Calculated properties

At the DFT (PBEsol) level, ordered Ba0.5Sr0.25Ca0.25O (space group P4/mmm, #123) shows a calculated band gap of 1.96 eV. According to HSE06 hybrid DFT, Hf5Zr2C3N4 (space group Cm) has a density of states within about 0.4 eV of the Fermi level of 0.197 states/eV per atom. At the HSE06 hybrid DFT level, the (110) surface of In5PAs4 (space group I4/mmm) (11.2 Å film) (remark: doubtful: it includes the strain energy of another functional's geometry) shows a surface energy of 0.31 J/m². According to TPSS, Mg2NbN3 (space group C2/c, #15) has a calculated band gap of 1.35 eV. At the mBEEF level, the (110) surface plane of BiAsSe (space group Pnma, #62) (5.2 Å thick film) (remark: doubtful: it includes the strain energy of another functional's geometry) shows a surface energy of 0.18 J/m². According to HSE06 hybrid DFT, the (010) surface of La2AgSi (space group P21/m) (4.4 Å film) (remark: doubtful: it includes the strain energy of another functional's geometry) has a surface energy of 0.81 J/m². According to SevenNet-0 (machine-learned potential), CaGaBSnO6 (space group R3, #146) has a formation energy of -2.16 eV per atom. At the SCAN+rVV10 level, a neutral Se-site vacancy (site 1 of 4) in ordered Cd0.2Zn0.8Se0.8Te0.2 (space group Cm, #8) (30-atom simulation cell) shows a net spin moment of the cell of 0.000 μB and a largest spin moment on one atom of 0.000 μB. At the DFT (PBEsol) level, Zr2N2O (space group I4/mmm, #139) (remark: without LO-TO splitting) shows a highest zone-center phonon frequency of 750 cm⁻¹. According to DFT (PBEsol), a neutral Te-on-Zn antisite (site 6 of 7) in CdZn7SeTe7 (space group P1) (32-atom cell, from the pure elements) has a formation energy of 2.57 eV. According to r2SCAN meta-GGA, a Pt substitutional on Li in Li4Ca2MgSi2N6 (space group C2/m, #12) (substitution level 1/12) has a net spin moment of the cell of 1 μB and a largest spin moment on one atom of 0.315 μB. At the rVV10 level, a 2D form of VPO5 (space group P4/nmm, #129) (2-layer) shows an ionization potential of 7.74 eV. At the PET-MAD-S 1.6 (machine-learned potential) level, Ba3Ag4In2 (space group C2/m) shows a bulk modulus of 35 GPa. At the SCAN+rVV10 level, I substituting for Se in TiSn3S6Se2 (space group C2) (1 in 4) (remark: doubtful: it includes the strain energy of another functional's geometry) shows a substitution energy of -0.26 eV. According to r2SCAN meta-GGA, the (10-10) surface plane of BaPd2Au (space group R-3m, #166) (8.0 Å thick film) has a work function of 3.61 eV. According to r2SCAN+D4+SOC, the (110) surface plane of BiF3 (space group Cmcm, #63) (13.7 Å thick film) has an electron affinity of 3.25 eV.